Calculated properties

At the rVV10 level, Cs2SnBr2Cl2I2 (space group Fmmm, No. 69) (remark: doubtful: it includes the strain energy of another functional's geometry) shows an E_form of -1.50 eV/atom.